Computed values

[r2SCAN] oxygen vacancy near the a-SiO2/β-Ga2O3(010) interface, site with 3 Ga nearest neighbours, 3.7 Å into β-Ga2O3 from interface 1 (remark: one site in one model; the same calculation in HSE06 missed its lab check): E(+2/0) − E_V(β-Ga2O3) = 2.13 eV
[r2SCAN] C on O's site near the interface of amorphous Al2O3 on β-Ga2O3(-201), 0.8 Å into the β-Ga2O3 from interface 1 (remark: one site in one model; one charge is only metastable; the same calculation in HSE06 missed its lab check): E(-1/-2) − E_V(β-Ga2O3) = 4.18 eV